{"compound": "AlBaZn2", "space_group": "R-3m", "system": "(11-20) face, 6.6 Å thick film", "method": "r2SCAN+SOC", "density of states within about 0.2 eV of the Fermi level [states/eV per atom]": 0.492}
{"compound": "O4SnSr2", "space_group": "P4_2/ncm", "system": "Rh_{Sr}, 1 out of 8", "method": "r2SCAN+D3(BJ)-ATM", "remark": "doubtful: differences from other cells or methods may come from unequal k-meshes, smearings or other settings", "largest spin moment on one atom [μB]": 0.667}
{"compound": "Al6Ti", "space_group": "C2/m", "system": "(100) face, 14.2 Å thick film", "method": "HSE06", "density of states within about 0.2 eV of the Fermi level [states/eV per atom]": 0.397}
{"compound": "Y3AlC3", "space_group": "Pmma", "system": "Sn substituting for Al, 1 in 4", "method": "HSE06", "density of states within about 0.4 eV of the Fermi level [states/eV per atom]": 0.243}
{"compound": "rock salt NY", "system": "Sr_{Y}, 1 out of 27", "method": "PET-OMat-S (machine-learned potential)", "substitution energy [eV]": 3.23}
{"compound": "C8Ge4SiSn3", "space_group": "Fmm2", "method": "r2SCAN", "volume [Å³/atom]": 13.1}
{"compound": "In2ScZn", "space_group": "Cmcm", "system": "(001) face, 12.4 Å thick film", "method": "HSE06", "remark": "doubtful: it includes the strain energy of another functional's geometry", "surface energy [J/m2]": 0.88}
{"compound": "Cs2TiClBr5", "space_group": "I4mm", "system": "(100) surface, 7.5 Å film", "method": "r2SCAN", "ionization energy [eV]": 6.68}
{"compound": "In3ScTi3", "space_group": "P6_3/m", "system": "(10-11) face, 7.8 Å thick film", "method": "SG4", "work function [eV]": 3.84}
{"compound": "BaCaGa", "space_group": "P4/nmm", "system": "(101) face, 17.2 Å thick film", "method": "rVV10", "remark": "doubtful: it includes the strain energy of another functional's geometry", "surface energy [J/m2]": 0.57}
{"compound": "N4Si2Sn", "space_group": "Cc", "system": "Li_{i}^{0}, supercell of 28 atoms", "method": "PBEsol", "theoretical widest gap near the Fermi level [eV]": 1.469, "theoretical gap between filled and empty levels [eV]": 0.000}
{"compound": "Al2Bi8InPbSr4", "space_group": "Pmm2", "method": "HSE06", "density of states within about 0.4 eV of the Fermi level [states/eV per atom]": 0.381}
{"compound": "As2In3Sb", "space_group": "P6_3mc", "method": "HSE06", "theoretical gap between filled and empty levels [eV]": 0.170}
{"compound": "NiRuSi", "space_group": "P3m1", "system": "Pt_{Ru} (next to 5 Ni, 3 Ru and 6 Si), doped with 25% platinum", "method": "PBEsol", "density of states within about 0.4 eV of the Fermi level [states/eV per atom]": 0.561}
{"compound": "Al3Zn2", "space_group": "P-3m1", "system": "B_{i}^{0}, supercell of 35 atoms", "method": "HSE12", "density of states within about 0.4 eV of the Fermi level [states/eV per atom]": 0.270}
{"compound": "C3Mg2", "space_group": "Pnnm", "system": "Ni_{Mg}, doped with 25% nickel", "method": "HSE06", "theoretical widest gap near the Fermi level [eV]": 1.033, "theoretical gap between filled and empty levels [eV]": 0.000}
{"compound": "FeO4V", "space_group": "I-4m2", "system": "Fe_{V}^{0}, supercell of 24 atoms", "method": "r2SCAN", "net spin moment of the cell [μB]": 3, "largest spin moment on one atom [μB]": 3.693}
{"compound": "As2Ga3In3P4", "space_group": "Pmm2", "system": "O_{i}^{0}, supercell of 24 atoms", "method": "r2SCAN", "largest shift of a host atom [Å]": 0.558}
{"compound": "InAl3GaBP6", "space_group": "Cm", "method": "r2SCAN", "mean electron mass [m_e]": 0.29}
{"compound": "Rb2TlBr3", "space_group": "Immm", "system": "(001) surface, 21.5 Å film", "method": "HSE06", "electron affinity [eV]": 1.08}
{"compound": "Cu2MoTi5", "space_group": "I4/mmm", "system": "Ti_{Mo}^{0}, supercell of 32 atoms", "method": "HSE06", "density of states within about 0.4 eV of the Fermi level [states/eV per atom]": 0.948}
{"compound": "ordered PbSi1.5Ge2.5", "space_group": "Imm2", "method": "LDA", "remark": "doubtful: it includes the strain energy of another functional's geometry", "energy of formation [eV/atom]": 0.17}
{"compound": "CdMg3O6Zn2", "space_group": "C222", "system": "Mg_{i}^{0}, supercell of 24 atoms", "method": "DD-r2SCANH", "theoretical widest gap near the Fermi level [eV]": 2.841, "theoretical gap between filled and empty levels [eV]": 2.841}
{"compound": "AlPbY4Zn4", "space_group": "P4/m", "method": "PBEsol", "energy of formation [eV/atom]": -0.44}